Within DFT-PBEsol, a (010)-oriented TbIr2B2 surface [Fddd] (9.2 Å slab) is found to have an avg. NN distance rNN of 2.186 angstrom, an extent of the slab's atomic coordinates along the surface normal of 7.920 angstrom and a minimum interatomic distance of 1.969 angstrom.

Within DFT-HSE06, a (010)-oriented FeBi2F8 surface [C2/m] (7.3 Å slab) is found to have an avg. NN distance rNN of 2.116 angstrom, an extent of the slab's atomic coordinates along the surface normal of 6.320 angstrom and a minimum interatomic distance of 1.973 angstrom.

Within DFT-r2SCAN, a (110)-oriented RuRh2Pd surface [P4/mmm] (5.7 Å slab) is found to have an avg. NN distance rNN of 2.616 angstrom, an extent of the slab's atomic coordinates along the surface normal of 3.873 angstrom and a minimum interatomic distance of 2.570 angstrom.

Within DFT-PBEsol, a (10-11) film of Ba4Au3 (about 9 Å thick, with Sr for the outermost Ba) is found to have an avg. NN distance rNN of 3.155 angstrom, a thickness d from the bottommost to the topmost atom of 7.987 angstrom and a nearest-neighbour distance from a substitution site to the rest of the slab of 3.051 angstrom.

A (10-10) slab of YPt2Sn (about 12 Å thick, with palladium in place of the outermost platinum) was studied in DFT-PBEsol, where its avg. NN distance rNN equals 2.715 angstrom, its thickness d from the bottommost to the topmost atom equals 10.09 angstrom and its nearest-neighbour distance from a substitution site to the rest of the slab equals 2.614 angstrom.

Within r2SCAN+D3(BJ), a freestanding sheet of GaSF [R3m] (2-layer) is found to have an avg. NN distance rNN of 1.916 angstrom, a thickness d from the bottommost to the topmost atom of 8.059 angstrom and a mean interlayer distance of 5.358 angstrom.

Within DFT-r2SCAN, a (001)-oriented Ta3Mo surface [P21/m] (11.0 Å slab) is found to have an avg. NN distance rNN of 2.681 angstrom, an extent of the slab's atomic coordinates along the surface normal of 9.860 angstrom and a minimum interatomic distance of 2.600 angstrom.

Within DFT-PBEsol, a (100) film of EuZnSbF (about 8 Å thick, with P for the outermost Sb) is found to have an avg. NN distance rNN of 2.404 angstrom, a thickness d from the bottommost to the topmost atom of 5.941 angstrom and a nearest-neighbour distance from a substitution site to the rest of the slab of 2.388 angstrom.

Within DFT-r2SCAN, a (101)-oriented AgCuGa4 surface [P4/mmm] (10.2 Å slab) is found to have an avg. NN distance rNN of 2.492 angstrom, an extent of the slab's atomic coordinates along the surface normal of 8.409 angstrom and a minimum interatomic distance of 2.432 angstrom.

Within DFT-PBEsol, a (10-10)-oriented Fe2Mo surface [P63/mmc] (4.0 Å slab) is found to have an avg. NN distance rNN of 2.339 angstrom, an extent of the slab's atomic coordinates along the surface normal of 2.739 angstrom and a minimum interatomic distance of 2.301 angstrom.

Within DFT-r2SCAN, a (101)-oriented Ba5Mg4Ga surface [P4/mmm] (8.1 Å slab) is found to have an avg. NN distance rNN of 3.391 angstrom, an extent of the slab's atomic coordinates along the surface normal of 7.723 angstrom and a minimum interatomic distance of 2.670 angstrom.

Within DFT-r2SCAN, a (010)-oriented BaPd2Ga surface [Pmmn] (13.9 Å slab) is found to have an avg. NN distance rNN of 2.727 angstrom, an extent of the slab's atomic coordinates along the surface normal of 12.91 angstrom and a minimum interatomic distance of 2.521 angstrom.

The (001) surface of IrInO4 [P2/c] (7.9 Å film) was studied in DFT-r2SCAN, where its avg. NN distance rNN equals 1.940 angstrom, its extent of the slab's atomic coordinates along the surface normal equals 7.086 angstrom and its minimum interatomic distance equals 1.810 angstrom.

The (010) surface of In2Ga3N3As2 [Cm] (7.2 Å film) was studied in DFT-r2SCAN, where its avg. NN distance rNN equals 2.055 angstrom, its extent of the slab's atomic coordinates along the surface normal equals 6.843 angstrom and its minimum interatomic distance equals 1.848 angstrom.

Within DFT-r2SCAN, the (101) surface of Ta5W4Pd [P4/mmm] (12.7 Å film) is found to have an avg. NN distance rNN of 2.704 angstrom, an extent of the slab's atomic coordinates along the surface normal of 11.79 angstrom and a minimum interatomic distance of 2.591 angstrom.

a (110)-oriented RbAgC2 surface [P4/mmm] (15.8 Å slab) was studied in DFT-HSE06, where its avg. NN distance rNN equals 1.938 angstrom, its extent of the slab's atomic coordinates along the surface normal equals 12.88 angstrom and its minimum interatomic distance equals 1.237 angstrom.

Within DFT-PBEsol, a (100)-oriented Ag4Zn3 surface [I4/mmm] (6.1 Å slab) is found to have an avg. NN distance rNN of 2.649 angstrom, an extent of the slab's atomic coordinates along the surface normal of 6.335 angstrom and a minimum interatomic distance of 2.605 angstrom.

Within DFT-r2SCAN, a (100)-oriented MgPd8 surface [I4/mmm] (12.4 Å slab) is found to have an avg. NN distance rNN of 2.720 angstrom, an extent of the slab's atomic coordinates along the surface normal of 10.97 angstrom and a minimum interatomic distance of 2.694 angstrom.

The (100) surface of RhCoP [P4/nmm] (8.7 Å film) was studied in DFT-r2SCAN, where its avg. NN distance rNN equals 2.211 angstrom, its extent of the slab's atomic coordinates along the surface normal equals 7.010 angstrom and its minimum interatomic distance equals 2.165 angstrom.

Within DFT-r2SCAN, the (010) surface of Ag3Zn3Al2 [C2/m] (9.1 Å film) is found to have an avg. NN distance rNN of 2.660 angstrom, an extent of the slab's atomic coordinates along the surface normal of 7.059 angstrom and a minimum interatomic distance of 2.595 angstrom.

a (11-20)-oriented MAX-phase Hf2AlC surface (8.1 Å slab) was studied in DFT-r2SCAN, where its avg. NN distance rNN equals 2.313 angstrom, its extent of the slab's atomic coordinates along the surface normal equals 6.460 angstrom and its minimum interatomic distance equals 2.130 angstrom.

Within DFT-PBEsol, the (101) surface of Ir4CoAl5 [P4/mmm] (11.6 Å film) is found to have an avg. NN distance rNN of 2.483 angstrom, an extent of the slab's atomic coordinates along the surface normal of 10.81 angstrom and a minimum interatomic distance of 2.322 angstrom.

Within DFT-HSE06, a (100)-oriented SrMg2O3 surface [Immm] (6.7 Å slab) is found to have an avg. NN distance rNN of 2.045 angstrom, an extent of the slab's atomic coordinates along the surface normal of 5.175 angstrom and a minimum interatomic distance of 1.928 angstrom.

Within DFT-r2SCAN, a (001)-oriented Ba8Ca surface [I4/mmm] (9.4 Å slab) is found to have an avg. NN distance rNN of 4.302 angstrom, an extent of the slab's atomic coordinates along the surface normal of 6.737 angstrom and a minimum interatomic distance of 4.219 angstrom.

a (010)-oriented Tl2Cu2HfS4 surface [C2/m] (3.7 Å slab) was studied in DFT-r2SCAN, where its avg. NN distance rNN equals 2.419 angstrom, its extent of the slab's atomic coordinates along the surface normal equals 3.189 angstrom and its minimum interatomic distance equals 2.226 angstrom.

a (001)-oriented Sr2Pd surface [Pnma] (4.8 Å slab) was studied in DFT-r2SCAN, where its avg. NN distance rNN equals 3.114 angstrom, its extent of the slab's atomic coordinates along the surface normal equals 2.831 angstrom and its minimum interatomic distance equals 3.114 angstrom.

Within DFT-r2SCAN, a (10-10)-oriented Ca2RhZn3 surface [P63/mmc] (4.6 Å slab) is found to have an avg. NN distance rNN of 2.721 angstrom, an extent of the slab's atomic coordinates along the surface normal of 3.307 angstrom and a minimum interatomic distance of 2.488 angstrom.

Within DFT-r2SCAN, a (11-20)-oriented Zr4GaSnC2 surface [P-6m2] (6.6 Å slab) is found to have an avg. NN distance rNN of 2.320 angstrom, an extent of the slab's atomic coordinates along the surface normal of 4.993 angstrom and a minimum interatomic distance of 2.143 angstrom.

Within DFT-r2SCAN, a (11-20)-oriented SrAgCu surface [P-6m2] (8.9 Å slab) is found to have an avg. NN distance rNN of 2.795 angstrom, an extent of the slab's atomic coordinates along the surface normal of 6.809 angstrom and a minimum interatomic distance of 2.575 angstrom.

a (11-20)-oriented MgPbSnS3 surface [P3m1] (9.9 Å slab) was studied in DFT-PBEsol, where its avg. NN distance rNN equals 2.577 angstrom, its extent of the slab's atomic coordinates along the surface normal equals 8.326 angstrom and its minimum interatomic distance equals 2.400 angstrom.

Within HSE06+D3, a sheet of As2O3 [C2] (2 layers) is found to have an avg. NN distance rNN of 1.774 angstrom, a thickness d from the bottommost to the topmost atom of 6.320 angstrom and a mean interlayer distance of 4.696 angstrom.

Within DFT-r2SCAN, a (100)-oriented BaAgSb surface [I41md] (7.1 Å slab) is found to have an avg. NN distance rNN of 2.955 angstrom, an extent of the slab's atomic coordinates along the surface normal of 5.223 angstrom and a minimum interatomic distance of 2.650 angstrom.